A neutral Te vacancy (next to 3 Ni and 1 Ti) in TiNi2Te3 (P21/m) (24-atom cell, from the pure elements) was studied in HSE06 (remark: doubtful: it includes the strain energy of another functional's geometry), where its defect formation energy equals 2.38 eV.
Within SOGGA, a neutral Ge-on-Mg antisite in MgY2GeO6 (R-3) (40-atom supercell, elemental reference states) is found to have a defect formation energy of 4.96 eV.
A neutral missing Co atom (12-fold site) in Zr4Co7Ge3Si3 (R3m) (34-atom supercell, elemental reference states) was studied in PBEsol, where its defect formation energy equals 2.11 eV.
Within BEEF-vdW, a neutral missing Co atom in CoNi2AgAl4 (P4/mmm) (32-atom supercell, elemental reference states) (remark: doubtful: it includes the strain energy of another functional's geometry) is found to have a defect formation energy of 0.66 eV.